Ca2P (space group R-3m), (10-11) surface, 14.2 Å film
functional: PET-MAD-S 1.6 (machine-learned potential)
surface energy: 0.7 J m-2

full-Heusler Co2MnGe, (110) surface, thickness t = 8.0 Å
functional: PET-OMat-S (machine-learned potential)
surface energy: 1.9 J m-2